Simulation summary

Q: What does transition-state theory on ωB97M-V//r2SCAN+rVV10 give for triethylaluminium adsorbed on amorphous Si3N4 with 4.3 NH2 and 4.3 NH per nm² (1.16 nm² cell) (remark: not checked against measurements; one patch of a glass that a learned potential made; the slab has a lower form)?
A: The Arrhenius activation energy of molecular desorption (250 °C) is 1.77 eV, the log10 of the rate constant of molecular desorption in s⁻¹ (150 °C) is -1.5, the log10 of the rate constant of molecular desorption in s⁻¹ (250 °C) is 2.5, the log10 of the rate constant of molecular desorption in s⁻¹ (350 °C) is 5.2 and the log10 of the rate constant of molecular desorption in s⁻¹ (450 °C) is 7.2.

Q: What does RPBE give for interstitial H in 2H-MoS2 (space group P63/mmc) (2H polytype, at the measured lattice, charge +1, C3v symmetry, local vibrational mode: the highest of 2, mainly a stretch of S-H)?
A: The harmonic wavenumber is 2377 cm-1.

Q: What does transition-state theory on optB88-vdW//r2SCAN+rVV10 give for the reaction [C4H7O]* + Mo(CO)6 → [C4H7O]Mo(CO)5* + CO at a full inhibitor layer of butanal (bound by butanal → C4H7O* + ½ H2; 5.9 per nm²), less one molecule per cell, on clean Mo(110) (1.54 nm² cell, gas at 10 Pa) (remark: not checked against measurements; a higher saddle may lie on the way; an unconfirmed saddle; the separated products may be too high; with estimated vibrations)?
A: The log10 of the net rate per site in s⁻¹, ignoring competing reactions (150 °C) is -26.5, the log10 of the net rate per site in s⁻¹, ignoring competing reactions (250 °C) is -22.1 and the log10 of the net rate per site in s⁻¹, ignoring competing reactions (350 °C) is -19.1.

Task: estimate the HSE06 on r2SCAN geometries result for an H atom (of a hydroxyl; nearest O at 0.993 and 1.67 Å; its O has Ga at 1.86 Å (which has 4 O), Zn at 1.95 Å (2 O)) at interstitial H (charge -1; as a hydroxyl; nearest metals Ga at 2.4 Å, Zn at 2.5 Å, Ga at 2.5 Å, Zn at 2.7 Å and Zn at 2.8 Å) in InGaZnO4 quenched into the amorphous state at 3 K ps⁻¹ (remark: such values missed their lab check, which had only other elements; a learned potential made the glass; it may ionize in a larger cell; metals trap two of the electrons, and in HSE06 such forms are almost never as stable as charge +1; includes a lasting rearrangement of the glass).
Answer: quadrupole coupling C_Q of ²H 0.207 MHz and field-gradient asymmetry η 0.08